Simulation summary

Formula & Case & Method & Remark & Thermodynamic transition level ε(+2/+1) relative to the valence band maximum of amorphous InGaZnO$_{4}$ [eV] \\
\hline
interstitial Ga near the amorphous-SiO$_{2}$-on-amorphous-InGaZnO$_{4}$ interface (model 2) & host a-SiO$_{2}$, depth from interface 2: 2.3 Å, bonded neighbors: 4 O at q = +3, 1 O at q = +1 & TASK & one site in one model; a metastable level in HSE06; its depth differs with its charge; the same calculation in HSE06 missed its lab check & 1.28 \\